Simulation summary

When B_C-H_i in 4H-SiC in P63mc (4H polytype, charge -1, spin 1/2, on the quasi-cubic site of C, about Cs symmetry, nucleus: C with 4 Si at 1.87 to 1.89 Å, 3.4 Å from the atom with the most spin, mean of 2 alike) is calculated with PBEsol on HSE06 geometries (remark: this charge is never the stable one), the isotropic ¹³C hyperfine coupling constant is 34.9 MHz, the dipolar ¹³C hyperfine coupling constant T (A∥ = a_iso + 2T) is 0.33 MHz and the Voronoi spin population of the atom is 0.008 electrons.

When B_C-V_C in cubic diamond (C) (charge -1, spin 1, about C3v symmetry, nucleus: C with 4 C at 1.50 to 1.55 Å, 1.5 Å from the atom with the most spin, mean of 6 alike) is calculated with PBEsol on HSE06 geometries, the isotropic ¹³C hyperfine coupling constant is -4.91 MHz, the dipolar ¹³C hyperfine coupling constant T (A∥ = a_iso + 2T) is 1.11 MHz and the Voronoi spin population of the atom is 0.009 electrons.